Ti2Ta2Ru (I4/mmm), on the lattice of Ti2Mo2Ru by r2SCAN (remark: without LO-TO splitting) -> maximum zone-center phonon frequency (no LO-TO splitting) 343 cm-1
PdPtAg10 (C2/m) by HSE06 -> mean atomic volume 17.1 Å³/atom